First-principles data

ordered Mg₀.₂₅Zn₀.₇₅S₀.₂₅Te₀.₂₅Se₀.₅ [Pmm2, no. 25]; WC (remark: doubtful: it includes the strain energy of another functional's geometry); energy of mixing from MgZn3SSe3 and MgZn3STe3 in the Pmm2 structure: 12.01 meV/atom